Simulation summary

1. low-density a-InGaZnO4 (ρ = 5.24 g/cm³), O atom (bonded to 1 Ga and 2 Zn; 3.02 Å from the defect) at an O vacancy (charge +2; the missing O was bonded to 2 Ga and 1 Zn; nearest metals Ga at 2.3 Å, Ga at 2.8 Å, Zn at 3.4 Å and In at 4.0 Å): r2SCAN (remark: such values missed their lab check; a learned potential made the glass) ¹⁷O C_Q 4.76 MHz, ηQ 0.38
2. a-In–Ga–Zn–O with cation ratio In:Ga:Zn = 2:1:1, O atom (bonded to 2 In and 1 Zn; 3.35 Å from the defect) at an O vacancy (charge 0; the missing O was bonded to 1 In, 1 Ga and 1 Zn; nearest metals Ga at 1.5 Å, In at 1.9 Å, Zn at 2.5 Å, Ga at 3.4 Å and Zn at 3.5 Å): r2SCAN (remark: such values missed their lab check; a learned potential made the glass) ¹⁷O C_Q 5.13 MHz, ηQ 0.16